Computed values

Q: What does ωB97X-D3(BJ) give for the precursor complex for gas-phase protolysis, MoOCl$_3$ + CH$_3$CH(CH$_3$)OH → MoO(CH$_3$CH(CH$_3$)O)Cl$_2$ + HCl (total electron spin 1/2)?
A: The molybdenum–chlorine distance for the bond that the reaction cleaves is 2.32 angstrom, the Mo-Cl MBO (bond broken on reaction) is 0.91, the hydrogen–oxygen distance for the bond that the reaction cleaves is 0.97 angstrom, the H-O MBO (bond broken on reaction) is 0.92, the Mo-O bond distance (bond that forms during the reaction) is 2.16 angstrom and the Mayer bond order of the Mo–O bond formed in the reaction is 0.33.

Q: What does ωB97X-D3(BJ) give for the gas-phase protolysis MoO(CH3O)3Cl + CH3OH → MoO(CH3O)4 + HCl?
A: The r(Mo–Cl) of the reacting bond in the first reactant is 2.35 angstrom, the Mayer bond index for the Mo-Cl bond that reacts in the first reactant is 0.90, the Hirshfeld charge of Mo in the first reactant is 0.95 e, the length of the reacting H–O bond in the second reactant is 0.96 angstrom and the Mayer bond order of the reacting H-O bond in the second reactant is 0.98.